ScGa2AlO6 [C2/m]; GGA-PBEsol (remark: without LO-TO splitting); highest-frequency Γ mode without LO–TO splitting 719 cm^-1